DFT results

At the r2SCAN meta-GGA level, an ordered alloy with Os substituting for 1 of 16 Ru atoms in Ru (P6_3/mmc) (neutral Ru15Os supercell, space group P-6m2, uniaxial tension along [0001], all other stress components relaxed) shows an interatomic distance for the most elongated Ru–Ru neighbor pair under 0% tensile strain of 2.646 Å, an interatomic distance for the most elongated Ru–Ru neighbor pair under 1% tensile strain of 2.662 Å, an interatomic distance for the most elongated Ru–Ru neighbor pair under 2.5% tensile strain of 2.686 Å, an interatomic distance for the most elongated Ru–Ru neighbor pair under 5% tensile strain of 2.729 Å, an interatomic distance for the most elongated Ru–Ru neighbor pair under 7.5% tensile strain of 2.773 Å and an interatomic distance for the most elongated Ru–Ru neighbor pair under 8.8% tensile strain of 2.798 Å.